Formula & Symmetry & Case & Functional & Remark & ¹⁷O quadrupole coupling constant [MHz] & Integrated spin magnetization in the atom's Voronoi volume [electrons] \\
\hline
monoclinic zirconia & No. 14 & C$_{O}$-Nb$_{Zr}$, charge 0, spin 1/2, on the O site with 4 Zr at a mean 2.21 Å, about C1 symmetry, nucleus: O with 3 Zr at 2.14 to 2.27 Å and 1 Nb at 2.33 Å, 2.63 Å from the atom with the most spin & r2SCAN on HSE06 geometries & this charge is never the stable one & -1.51 & 0.031 \\